C12H13NO3S in P21 / r2SCAN+rVV10 / minimum H–N interatomic distance 1.02 Å / minimum C–H interatomic distance 1.08 Å / minimum C–O interatomic distance 1.21 Å / first-neighbor distance r(C–C) 1.39 Å / minimum C–S interatomic distance 1.77 Å
Ag5ZnGa2 in Pbam / r2SCAN / minimum Ag–Zn interatomic distance 2.78 Å / minimum Ag–Ga interatomic distance 2.80 Å
CsBaRhF6 in F-43m / r2SCAN / minimum Rh–F interatomic distance 1.98 Å / minimum Ba–F interatomic distance 2.99 Å / minimum Cs–F interatomic distance 2.99 Å
Ag2CuMnCl6 in R3 / r2SCAN+U+rVV10 / minimum Cu–Cl interatomic distance 2.21 Å / minimum Mn–Cl interatomic distance 2.45 Å / minimum Ag–Cl interatomic distance 2.49 Å
HfPt4Zn2Ga in P4/mmm / r2SCAN / minimum Pt–Ga interatomic distance 2.70 Å / minimum Pt–Zn interatomic distance 2.70 Å / minimum Hf–Pt interatomic distance 2.75 Å
Sc2ZrNi9 in R-3m / r2SCAN / first-neighbor distance r(Ni–Ni) 2.36 Å / minimum Sc–Ni interatomic distance 2.72 Å / minimum Zr–Ni interatomic distance 2.75 Å
NiRhZn2 in Fm-3m / r2SCAN / minimum Ni–Zn interatomic distance 2.53 Å / minimum Rh–Zn interatomic distance 2.53 Å
Hf5CuSn3 in P63/mcm / r2SCAN / minimum Hf–Cu interatomic distance 2.66 Å / first-neighbor distance r(Hf–Hf) 2.90 Å / minimum Hf–Sn interatomic distance 2.93 Å